Simulation summary

harmonic transition-state theory on rev-vdW-DF2 run on AlH₂I* → AlH₂* + I* on Mo(110) (remark: this method missed its lab check on barriers) finished: log10 of the reverse rate constant in s⁻¹ at 300 °C, per site at unit coverages = 9.9, reactive sticking coefficient at 300 °C (log10) = 0.0